First-principles data

In-Zn-O in the amorphous phase (In:Zn at. ratio 1:5), O atom (neighbours Zn at 1.98 Å (which has 4 O), Zn at 2.05 Å (4 O), Zn at 2.05 Å (4 O), In at 2.22 Å (5 O); 2.46 Å from the defect) at an O vacancy (charge +2; the missing O was bonded to 1 In and 3 Zn; nearest metals Zn at 2.2 Å, In at 2.3 Å, Zn at 2.3 Å, Zn at 2.5 Å and Zn at 3.3 Å), broadened by 1 eV, energy scale aligned to the experimental peak of ZnO
functional: r2SCAN with half a core hole
remark: not checked against measurements; a learned potential made the glass
X-ray absorption cross section at the single peak of the oxygen K edge: 1.37 Mb

LaF3(0001), ligand transfer F* + MoO2Cl2 → Cl* + MoO2FCl, which hands Cl to a top La atom (originally bonded to 9 F), 1.33 nm² cell
functional: r2SCAN+rVV10
remark: other bonds change too
zero-point contribution to the reaction energy with reactants and products both at infinite separation: 0.01 eV

monoclinic Ga₂O₃, cobalt substituting for gallium, Ga site with 6 O ligands, mean bond length 2.00 Å, net spin moment 1 μB when the charge is +1 and 0 μB when it is 0
functional: DD-r2SCAN
remark: the spin is unsure; a lower electronic state was found; such values missed their lab check
classical (Franck-Condon) emission energy for radiative electron capture at charge +1: 3.41 eV
vertical photoionisation energy for electron release from charge state 0: 4.83 eV

solid Os2(C5Me5)2H4, molecular crystal in the P2/c structure, primitive cell of 2 formula units
functional: r2SCAN+rVV10//rev-vdW-DF2
remark: the same calculation in rev-vdW-DF2 missed its lab check on differences between like compounds; melting and decomposition are ignored; a very soft mode may overstate the entropy and pressure
base-10 logarithm of the vapor pressure in Pa at 25 °C: -6.8
base-10 logarithm of the vapor pressure in Pa at 125 °C: -0.6
base-10 logarithm of the vapor pressure in Pa at 175 °C: 1.5
base-10 logarithm of the vapor pressure in Pa at 225 °C: 3.1
sublimation point at 1 Torr: 467 K

gas-phase dissociative ionization e⁻ + MnCpF → MnF + Cp⁺ + 2 e⁻
functional: CCSD(T)//ωB97X-D3(BJ)
remark: not checked against measurements
0 K thermochemical limit for the reaction: 11.78 eV

AlAs [F4̄3m], recoiling As atom, 144-atom cell, T = 0 K, struck atom bound to 4 Al atoms, initial momentum tilted about 3° from [110] and 33° from the direction of a bonding partner, As atom 4.0 Å forward along the recoil axis at a lateral offset of 0.2 Å
functional: r2SCAN molecular dynamics
remark: not checked against measurements; from the kinematics of one head-on collision with a free atom
minimum incident Xe ion energy to transfer the threshold displacement energy (any surviving defect): 33.6 eV
threshold electron energy for any lasting knock-on damage: 649 keV

hydroxylated hexagonal La2O3(0001), with 10.0 OH per nm², surface O atom (bonded to 2 La, and to Si of the adsorbate; 0.1 Å above the adsorbate-free surface's top heavy atom) beside reacted SiHCl3 (split into Cl2HSi (on O) and Cl (on La)), coverage 0.83 per nm²
functional: PBEsol ΔSCF on r2SCAN+rVV10 geometries
remark: its lab check passed, but had no case like this; one of several forms of this termination; the surface is metastable, as it has a lower form; other products may be lower; a little less sure, as it converged slowly
O 1s core ionization energy (relative to the vacuum level of the surface with no adsorbate, calibrated using one experimental peak): 534.57 eV

β-Si₃N₄(0001) slab with 6.0 NH₂ and 6.0 NH surface sites per nm², reaction N-SiH(NH2)2* + NH3 → N-Si(NH2)3* + H2 (co-reactant's ligand exchange; following N-H* + SiH2Cl2 → N-SiH2Cl* + HCl and then N-SiH2Cl* + NH3 → N-SiH2(NH2)* + HCl and then N-SiH2(NH2)* + NH3 → N-SiH(NH2)2* + H2; the grafted Si is bonded to one NH of the surface), 1.50 nm² supercell
functional: HSE06-D3(BJ)//r2SCAN+rVV10 with a ωB97M-V cluster correction
remark: r2SCAN+rVV10 missed its lab check on barriers; a higher saddle may lie on the way
ΔE‡ relative to the adsorbed reactants: 1.66 eV
transition-state energy relative to the separated reactants: 1.31 eV
transition-state energy relative to the adsorbed products: 1.87 eV

gas-phase protolysis MoH2Cp2 + (CH3)2NNH2 → MoH(CH3N(CH3)NH)Cp2 + H2
functional: ωB97X-D3(BJ)
r(Mo–N) for the bond formed in the first product: 2.09 Å
Mo–N Mayer bond order in the first product (new bond): 0.96
net atomic charge of Mo in the first product by Hirshfeld partitioning: 0.47 e
length of the hydrogen–hydrogen bond formed in the second reaction product: 0.76 Å
Mayer bond order between the two newly bonded H atoms of the second product: 1.00

reaction Rh(cyclo[CH2CHCHCHCHCH])(MeCp)* → Rh(MeCp)* + cyclo[CH2CHCHCHCHCH]* on Rh(111)
functional: harmonic transition-state theory on optB88-vdW//rev-vdW-DF2
remark: the same calculation in rev-vdW-DF2 missed its lab check on barriers; an adsorbate's ring lies on the surface, and has nearly left its metal; the barrier may be too low, as DFT didn't follow the whole path; the barrier may be far too high, as the path may not begin at the reactant's lowest pose
decadic logarithm of the forward rate coefficient in s⁻¹ at 200 °C: 5.9
decadic logarithm of the forward rate coefficient in s⁻¹ at 300 °C: 7.1
decadic logarithm of the forward rate coefficient in s⁻¹ at 400 °C: 8.0

acid hydrolysis of the Mo–O bond in the MoO₃ cluster model MoO₂(OH)-OMoO₂OH by aqueous H₃O⁺, extra explicit H2O: 2, etchant: 1 mol/L, reaction type: hydrolysis
functional: LC-ωPBE-D3(BJ)/SMD//B3LYP-D4
remark: this method missed its lab check; the change with temperature is unreliable; the metal has fewer neighbors than in many solids, so may react far more easily than its film; the metal may hold too few waters; ωB97M-V's barriers on metals are below measured ones; forms with a further bridge, which can be much lower, were left out
log₁₀(k_TST/s⁻¹) per bond (80 °C, [etchant] = 1 M): 3.9
log₁₀(k_TST/s⁻¹) per bond (160 °C, [etchant] = 1 M): 3.8

Al(dmap)(CH3) adsorbed on Al-terminated NiAl(100), dmap: 1-dimethylamino-2-propoxide
functional: rev-vdW-DF2
remark: this method missed its lab check; some starts fell apart, so it may be short-lived
formation energy w.r.t. Al(s) + CH₄(g) + H₂O(g) + NH₃(g) + H₂(g): 1.80 eV